Q: What does DFT (PBE) give for Cu3Al (Pmmn)?
A: The volume is 13 Å³ per atom.

Q: What does DFT (PBEsol) give for oxygen on the nitrogen site in titanium nitride (TiN) (1 out of 16)?
A: The lattice constant a is 4.209 Å, the mean distance from the doped site to its 6 nearest neighbours is 2.196 Å and the change in volume per atom is 0.310 %.

Task: estimate the DFT (PBEsol) result for carbon on the nitrogen site (next to 1 Nb and 5 Ta) in tantalum niobium nitride (Ta2NbN3) (No. 8) (C doping level: 16.7%) (remark: doubtful).
Answer: density of states within about 0.4 eV of the Fermi level 0.279 states/eV per atom

Task: estimate the DFT (PBEsol) result for scandium thallium sulfide (ScTlS2) (No. 194).
Answer: volume 22 Å³ per atom

Task: estimate the DFT (LDA) result for LiAlC2O6 (No. 148).
Answer: lattice constant a 4.493 Å and lattice constant c 14.22 Å

Q: What does PBE0@PBE give for an AlInGaPSb2(110) slab (No. 20) (11.5 Å thick layer)?
A: The calculated smallest direct gap is 1.938 eV.

Task: estimate the DFT (LDA) result for a B2 AuMg(110) slab (No. 221) (9.2 Å thick layer) (remark: doubtful: it includes the strain energy of another functional's geometry).
Answer: surface energy 1.0 J/m²

Task: estimate the r2SCANh result for a neutral missing tellurium atom (next to 3 Mo) in MoWS2Te2 (No. 156) (simulation box of 24 atoms) (remark: doubtful).
Answer: net spin moment of the cell 0.500 μB and largest spin moment on one atom 0.213 μB

Task: estimate the DFT (PBEsol) result for Cu substituting for Pb in ScPb2TaO6 (Amm2) (1 in 8).
Answer: substitution energy 2.9 eV

Task: estimate the revPBE result for a t-HfO2(100) slab (5.4 Å thick layer).
Answer: electron affinity 1.8 eV
Experiment gives HfO2 (phase not stated) an electron affinity of 2.7 eV.

Task: estimate the DFT (PBE) result for MgSnBi2 intermetallic (No. 160).
Answer: energy of formation 0.0 eV per atom

Q: What does RPBE give for a SnSiC2(11-20) slab (No. 186) (5.0 Å thick layer) (remark: doubtful: the gap is so narrow that the bands may be crossed or inverted)?
A: The calculated band gap is 0.1 eV.